MnHgTe2(11-20) surface in R-3m, No. 166, 7.6 Å film by BEEF-vdW => workfunction 4.6 eV